First-principles data

HSE06 predicts that neutral antisite Ni on the Ru sublattice (next to 1 Ni, 5 Ru and 7 Ta) in Ta<sub>5</sub>Ru<sub>6</sub>Ni (Immm) (24-atom cell) has a density of states within about 0.4 eV of the Fermi level of 0.319 states/eV per atom. HSE06 gives Ca<sub>2</sub>Pd<sub>2</sub>CuGe<sub>3</sub> (Pm) a density of states within about 0.4 eV of the Fermi level of 0.418 states/eV per atom. optB88-vdW predicts that HgMoNiIr (I4/mmm) has a density of states within about 0.4 eV of the Fermi level of 0.625 states/eV per atom. LDA predicts that a S atom occupying a B lattice site in Mn<sub>2</sub>B (I4/mcm) (1 in 8) has a density of states within about 0.4 eV of the Fermi level of 1.088 states/eV per atom. r²SCAN gives an O atom occupying a N lattice site in Sc<sub>4</sub>SnBiN<sub>2</sub> (P-6m2) (1 in 8) a density of states within about 0.4 eV of the Fermi level of 0.448 states/eV per atom. PBEsol predicts that AgCu2SbSe4 (I-42m) has a density of states within about 0.4 eV of the Fermi level of 0.325 states/eV per atom. BEEF-vdW predicts that a neutral He interstitial in La<sub>6</sub>AsP<sub>2</sub>Se<sub>3</sub> (C2/m) (36-atom cell) has a density of states within about 0.4 eV of the Fermi level of 0.462 states/eV per atom. HSE06 gives a neutral missing Ta atom (site 1 of 2) in Ta<sub>3</sub>V<sub>2</sub>N<sub>5</sub> (P-6m2) (40-atom cell) a density of states within about 0.4 eV of the Fermi level of 0.120 states/eV per atom.